Computed values

r2SCAN predicts that Zr2BC in Cmcm, No. 63 has a bulk modulus of 200 GPa. sX-LDA predicts that C10H8Br2Cl2N2Pd in P-1, No. 2 (at 2 GPa) has a calculated band gap of 3.4 eV.